First-principles data

- otherwise clean GaAs(001) c(4×4)α, reaction C(CH3)3* → H* + CH2C(CH3)2(g) (β-hydride elimination; the group's β H atom goes to a surface Ga atom that is two bonds from its site) at the two atoms of one dimer (Ga-C(CH3)3 and bare As), the dimer is the middle one of its block, 1.28 nm² cell: r2SCAN+rVV10 new H-Ga bond length in the product 1.55 Å